r2SCAN meta-GGA predicts that GaVO4 in Cmcm has a computed volume deformation potential of the minimum direct band gap of -0.68 eV and a bulk modulus B of 107 GPa. r2SCAN meta-GGA predicts that Sr3Pd7Cu2 in R-3m, no. 166 has a main component Vzz of the EFG tensor at Cu of -4.71 ×10²¹ V/m², a quadrupole asymmetry parameter for copper of 0.00, a size of the Cu NMR quadrupolar coupling CQ of 25.1 MHz and a highest ν_NQR(Cu) of 12.5 MHz. r2SCAN meta-GGA predicts that ZnMo2O7 in P21, no. 4 has a 3d orbital population per Zn atom (occupied states) of 9.9, a mean energy of the filled zinc 3d states measured from the valence band edge of -4.11 eV, a 4d orbital population per Mo atom (occupied states) of 3.4, a mean energy of the filled molybdenum 4d states measured from the valence band edge of -3.69 eV, a 2p orbital population per O atom (occupied states) of 4.8 and a mean energy of the filled oxygen 2p states measured from the valence band edge of -2.11 eV. r2SCAN meta-GGA predicts that LaRhPdSbAs in P4/nmm has an average Bader volume of La of 22.0 Å³, an average Bader volume of Rh of 20.6 Å³, an average Bader volume of Pd of 19.0 Å³, an average Bader volume of Sb of 21.6 Å³ and an average Bader volume of As of 20.3 Å³. r2SCAN meta-GGA predicts that Ta2Ge in I4/mcm, no. 140 has an ε2^inter(3 eV) of 17 and an ε2^inter(5 eV) of 10. HSE06 hybrid DFT gives C8H9BrN2O in P21, no. 4 a computed lowest direct bandgap of 4.99 eV and a computed SOC-corrected band gap of 4.66 eV. r2SCAN meta-GGA gives Ca2Cu4AuAs3 in P-4m2, no. 115 an ε2^inter(0.5 eV) of 35, an ε2^inter(0.75 eV) of 21, an ε2^inter(1 eV) of 16, an ε2^inter(1.25 eV) of 19, an ε2^inter(1.5 eV) of 18 and an ε2^inter(2 eV) of 14. r2SCAN+U gives CsCuRu2O8 in R-3, no. 148 a mean Bader charge on cesium atoms of 0.92 e, a mean Bader charge on copper atoms of 1.19 e, a mean Bader charge on ruthenium atoms of 2.20 e and a mean Bader charge on oxygen atoms of -0.81 e. r2SCAN meta-GGA predicts that V2WRh9 in R-3m, no. 166 has a g(EF) of 0.57 per eV per atom. r2SCAN+U gives BaV(AsO4)2 in C2/m, no. 12 an electron band mass of 9.30 m_0. r2SCAN+rVV10 shifted to the HSE06 gap gives As2OS2 in P1, no. 1 a computed absorption onset relative to the band gap of 0.18 eV and a direct optical absorption onset E_onset at 10 μm⁻¹ of 2.99 eV. r2SCAN+U gives SrMoSbO6 in P-31c, no. 163 a 4d orbital population per Mo atom (occupied states) of 3.4, a mean energy of the filled molybdenum 4d states measured from the valence band edge of -4.65 eV, a 5s orbital population per Sb atom (occupied states) of 0.7, a mean energy of the filled antimony 5s states measured from the valence band edge of -8.69 eV, a 5p orbital population per Sb atom (occupied states) of 1.0 and a mean energy of the filled antimony 5p states measured from the valence band edge of -5.77 eV. r2SCAN meta-GGA gives MgPt in P4/mmm, no. 123 an unscreened plasma energy of the conduction electrons of 7.43 eV, a lowest bare plasma energy over all polarisations of 6.28 eV, a lowest plasmon frequency of 15.65 eV, a localized surface plasmon resonance quality factor −ε1/ε2 at 633 nm of 0.84, a solar absorptivity of the opaque material of 26 % and a VLT (10 nm film) of 29 %. r2SCAN meta-GGA predicts that Rh5In3 in Cmmm has a ρλ product along the least favorable axis of 16.1 ×10⁻¹⁶ Ω m². r2SCAN+rVV10 gives La6As3Se2S in C2/m, no. 12 a main component Vzz of the EFG tensor at Se of -1.49 ×10²¹ V/m², a quadrupole asymmetry parameter for selenium of 0.29, a main component Vzz of the EFG tensor at S of -0.59 ×10²¹ V/m², a quadrupole asymmetry parameter for sulfur of 0.42, a size of the S NMR quadrupolar coupling CQ of 0.983 MHz and a highest ν_NQR(S) of 0.506 MHz. r2SCAN meta-GGA gives ScMgCo in I4mm, no. 107 a formation enthalpy of -0.08 eV/atom.